We ran r2SCAN on Nb2BaO6 (space group No. 12) and found that its distance to the next valence band is 0.08 eV.